Compound  Space group  Theory  Result
Sc6Ir5Ge (scandium iridium germanide)  Immm, orthorhombic  r²SCAN  4p-projected electron count per Ge site in the occupied bands 3.2; DOS-weighted average of E − EF over occupied Ge 4p states -3.42 eV
LiGaW2O8  P2/c  r²SCAN  2p-projected electron count per O site in the occupied bands 4.8; mean energy of the filled oxygen 2p states measured from the valence band edge -2.33 eV
Ti2Pd2Cu2InAl  P-4m2  r²SCAN  5s-projected electron count per In site in the occupied bands 1.2; DOS-weighted average of E − EF over occupied In 5s states -6.58 eV; 5p-projected electron count per In site in the occupied bands 2.7; DOS-weighted average of E − EF over occupied In 5p states -3.14 eV; 3p-projected electron count per Al site in the occupied bands 2.7; DOS-weighted average of E − EF over occupied Al 3p states -3.27 eV
PdAuF6 (palladium gold fluoride)  P-1, triclinic  r²SCAN  4d-projected electron count per Pd site in the occupied bands 7.6; mean energy of the filled palladium 4d states measured from the valence band edge -3.93 eV; 5d-projected electron count per Au site in the occupied bands 9.1; mean energy of the filled gold 5d states measured from the valence band edge -2.35 eV; 2p-projected electron count per F site in the occupied bands 5.5; mean energy of the filled fluorine 2p states measured from the valence band edge -3.83 eV
Fe2AsI8  Cm  r2SCAN+U+rVV10  3d-projected electron count per Fe site in the occupied bands 6.2; mean energy of the filled iron 3d states measured from the valence band edge -4.79 eV; 4s-projected electron count per As site in the occupied bands 2.0; mean energy of the filled arsenic 4s states measured from the valence band edge -10.41 eV; 4p-projected electron count per As site in the occupied bands 2.7; 5p-projected electron count per I site in the occupied bands 5.3
La-In-Bi compound La8In2Bi  C2/m, monoclinic  r²SCAN  5d-projected electron count per La site in the occupied bands 2.3; DOS-weighted average of E − EF over occupied La 5d states -1.18 eV; 4f-projected electron count per La site in the occupied bands 0.1; DOS-weighted average of E − EF over occupied La 4f states -0.79 eV; 5s-projected electron count per In site in the occupied bands 1.2; DOS-weighted average of E − EF over occupied In 5s states -5.35 eV
SmOs2B2 (samarium osmium boride)  Fddd, orthorhombic  r²SCAN  5d-projected electron count per Sm site in the occupied bands 2.0; DOS-weighted average of E − EF over occupied Sm 5d states -2.78 eV; 5d-projected electron count per Os site in the occupied bands 6.9; DOS-weighted average of E − EF over occupied Os 5d states -2.94 eV; 2p-projected electron count per B site in the occupied bands 2.5; DOS-weighted average of E − EF over occupied B 2p states -3.69 eV
matlockite-type BrFSr  -  r²SCAN  4p-projected electron count per Br site in the occupied bands 5.7; mean energy of the filled bromine 4p states measured from the valence band edge -0.85 eV; 2p-projected electron count per F site in the occupied bands 5.8; mean energy of the filled fluorine 2p states measured from the valence band edge -3.20 eV
La2Au4SnSb (lanthanum gold tin antimonide)  P-3m1, trigonal  r²SCAN  5s-projected electron count per Sn site in the occupied bands 1.5; DOS-weighted average of E − EF over occupied Sn 5s states -7.20 eV; 5p-projected electron count per Sn site in the occupied bands 3.0; DOS-weighted average of E − EF over occupied Sn 5p states -2.51 eV; 5s-projected electron count per Sb site in the occupied bands 1.7; DOS-weighted average of E − EF over occupied Sb 5s states -9.31 eV
YbAlB4 (ytterbium aluminum boride)  Cmmm, orthorhombic  r²SCAN  2p-projected electron count per B site in the occupied bands 2.5; DOS-weighted average of E − EF over occupied B 2p states -4.45 eV
Ba2Li2O40P12Pb7  P-1, triclinic  r²SCAN  3p-projected electron count per P site in the occupied bands 1.1; mean energy of the filled phosphorus 3p states measured from the valence band edge -5.46 eV; 2p-projected electron count per O site in the occupied bands 5.0; mean energy of the filled oxygen 2p states measured from the valence band edge -2.92 eV
La2Pt4Ga3As  P-4m2  r²SCAN  4p-projected electron count per As site in the occupied bands 3.4; DOS-weighted average of E − EF over occupied As 4p states -4.42 eV
Nb2FeCoIr2Zn2  P-4m2  r²SCAN  4d-projected electron count per Nb site in the occupied bands 4.4; DOS-weighted average of E − EF over occupied Nb 4d states -3.06 eV; 3d-projected electron count per Fe site in the occupied bands 6.8; DOS-weighted average of E − EF over occupied Fe 3d states -2.31 eV; 3d-projected electron count per Co site in the occupied bands 7.8; DOS-weighted average of E − EF over occupied Co 3d states -2.21 eV
C20H36N6NiS2  P-1, triclinic  r2SCAN+rVV10  2p-projected electron count per C site in the occupied bands 2.8; mean energy of the filled carbon 2p states measured from the valence band edge -5.05 eV; 3p-projected electron count per S site in the occupied bands 4.4; mean energy of the filled sulfur 3p states measured from the valence band edge -1.44 eV
Sr3BiAs (strontium bismuth arsenide)  Pmmn, orthorhombic  r2SCAN+rVV10  6s-projected electron count per Bi site in the occupied bands 1.8; mean energy of the filled bismuth 6s states measured from the valence band edge -9.60 eV; 6p-projected electron count per Bi site in the occupied bands 4.9; mean energy of the filled bismuth 6p states measured from the valence band edge -0.98 eV; 4s-projected electron count per As site in the occupied bands 1.8; mean energy of the filled arsenic 4s states measured from the valence band edge -9.39 eV
MgPd2PtB (magnesium palladium platinum boride)  P4/mmm, tetragonal  r²SCAN  4d-projected electron count per Pd site in the occupied bands 9.3; DOS-weighted average of E − EF over occupied Pd 4d states -3.57 eV; 5d-projected electron count per Pt site in the occupied bands 9.0; DOS-weighted average of E − EF over occupied Pt 5d states -3.93 eV; 2p-projected electron count per B site in the occupied bands 2.6; DOS-weighted average of E − EF over occupied B 2p states -5.27 eV
LaPtSi3 (lanthanum platinum silicide)  I4mm, tetragonal  r²SCAN  3p-projected electron count per Si site in the occupied bands 2.7; DOS-weighted average of E − EF over occupied Si 3p states -4.16 eV
Sc4InGaO (scandium indium gallium oxide)  Cmcm, orthorhombic  r²SCAN  4s-projected electron count per Ga site in the occupied bands 1.3; DOS-weighted average of E − EF over occupied Ga 4s states -6.35 eV; 4p-projected electron count per Ga site in the occupied bands 2.8; DOS-weighted average of E − EF over occupied Ga 4p states -1.73 eV; 2p-projected electron count per O site in the occupied bands 4.9; DOS-weighted average of E − EF over occupied O 2p states -6.85 eV
CrZrNbO6 (chromium zirconium niobium oxide)  P42nm, tetragonal  r2SCAN+U  2p-projected electron count per O site in the occupied bands 4.9; mean energy of the filled oxygen 2p states measured from the valence band edge -3.07 eV
La-Rh-Sn compound La2Rh4Sn3  Cmce, orthorhombic  r²SCAN  5s-projected electron count per Sn site in the occupied bands 1.3; DOS-weighted average of E − EF over occupied Sn 5s states -8.07 eV; 5p-projected electron count per Sn site in the occupied bands 2.6; DOS-weighted average of E − EF over occupied Sn 5p states -3.30 eV
Au4InGe (gold indium germanide)  C2/m, monoclinic  r²SCAN  5d-projected electron count per Au site in the occupied bands 9.7; DOS-weighted average of E − EF over occupied Au 5d states -4.59 eV; 5s-projected electron count per In site in the occupied bands 1.5; DOS-weighted average of E − EF over occupied In 5s states -5.26 eV; 5p-projected electron count per In site in the occupied bands 2.0; DOS-weighted average of E − EF over occupied In 5p states -3.63 eV
HO3SeTl  P-1, triclinic  r²SCAN  6s-projected electron count per Tl site in the occupied bands 1.9; mean energy of the filled thallium 6s states measured from the valence band edge -2.82 eV; 6p-projected electron count per Tl site in the occupied bands 0.6; mean energy of the filled thallium 6p states measured from the valence band edge -3.28 eV; 1s-projected electron count per H site in the occupied bands 0.4; mean energy of the filled hydrogen 1s states measured from the valence band edge -7.07 eV
Ti-Ru-Sn compound Ti6RuSn2  P-62m, hexagonal  r²SCAN  3d-projected electron count per Ti site in the occupied bands 2.9; DOS-weighted average of E − EF over occupied Ti 3d states -1.41 eV; 4d-projected electron count per Ru site in the occupied bands 7.3; DOS-weighted average of E − EF over occupied Ru 4d states -2.95 eV; 5s-projected electron count per Sn site in the occupied bands 1.4; DOS-weighted average of E − EF over occupied Sn 5s states -8.06 eV
AgSe2Sn2Te  Cmc21, orthorhombic  r2SCAN+rVV10  4d-projected electron count per Ag site in the occupied bands 9.9; DOS-weighted average of E − EF over occupied Ag 4d states -3.75 eV; 5s-projected electron count per Sn site in the occupied bands 1.7; DOS-weighted average of E − EF over occupied Sn 5s states -6.15 eV; 5p-projected electron count per Sn site in the occupied bands 2.0; 5s-projected electron count per Te site in the occupied bands 1.8
Ca-La-Mg compound Ca3LaMg2  Pmc21, orthorhombic  r²SCAN  5d-projected electron count per La site in the occupied bands 2.9; DOS-weighted average of E − EF over occupied La 5d states -0.85 eV; 4f-projected electron count per La site in the occupied bands 0.1; DOS-weighted average of E − EF over occupied La 4f states -0.47 eV
Na2U3Se8 (sodium uranium selenide)  C2/m, monoclinic  r2SCAN+rVV10  6d-projected electron count per U site in the occupied bands 2.5; 5f-projected electron count per U site in the occupied bands 2.8; mean energy of the filled uranium 5f states measured from the valence band edge -1.17 eV; 4p-projected electron count per Se site in the occupied bands 4.4; mean energy of the filled selenium 4p states measured from the valence band edge -2.31 eV
Sr-Pd-Sn compound Sr3Pd2Sn4  C2/m, monoclinic  r²SCAN  4d-projected electron count per Pd site in the occupied bands 9.5; DOS-weighted average of E − EF over occupied Pd 4d states -2.94 eV; 5s-projected electron count per Sn site in the occupied bands 1.6; DOS-weighted average of E − EF over occupied Sn 5s states -7.63 eV; 5p-projected electron count per Sn site in the occupied bands 3.1; DOS-weighted average of E − EF over occupied Sn 5p states -2.58 eV
La-Ni-Sn compound LaNi2Sn  Pnma, orthorhombic  r²SCAN  5d-projected electron count per La site in the occupied bands 2.2; DOS-weighted average of E − EF over occupied La 5d states -2.52 eV; 4f-projected electron count per La site in the occupied bands 0.2; DOS-weighted average of E − EF over occupied La 4f states -1.75 eV; 3d-projected electron count per Ni site in the occupied bands 8.9; DOS-weighted average of E − EF over occupied Ni 3d states -1.84 eV
BaZn3Sn4O12 (barium zinc tin oxide)  Im-3, cubic  r²SCAN  5p-projected electron count per Sn site in the occupied bands 0.9; mean energy of the filled tin 5p states measured from the valence band edge -4.01 eV; 2p-projected electron count per O site in the occupied bands 5.2; mean energy of the filled oxygen 2p states measured from the valence band edge -2.28 eV
LaAuO2 (lanthanum gold oxide)  Immm, orthorhombic  r²SCAN  5d-projected electron count per La site in the occupied bands 1.2; mean energy of the filled lanthanum 5d states measured from the valence band edge -3.49 eV; 4f-projected electron count per La site in the occupied bands 0.2; mean energy of the filled lanthanum 4f states measured from the valence band edge -2.42 eV; 5d-projected electron count per Au site in the occupied bands 9.4; mean energy of the filled gold 5d states measured from the valence band edge -3.24 eV
Rh-Au-Ga compound Rh5AuGa4  P4/mmm, tetragonal  r²SCAN  4p-projected electron count per Ga site in the occupied bands 2.0; DOS-weighted average of E − EF over occupied Ga 4p states -4.60 eV
Nb2NiSi2  C2/m  r²SCAN  4d-projected electron count per Nb site in the occupied bands 4.4; DOS-weighted average of E − EF over occupied Nb 4d states -2.78 eV; 3d-projected electron count per Ni site in the occupied bands 8.9; DOS-weighted average of E − EF over occupied Ni 3d states -2.82 eV; 3p-projected electron count per Si site in the occupied bands 2.9; DOS-weighted average of E − EF over occupied Si 3p states -4.31 eV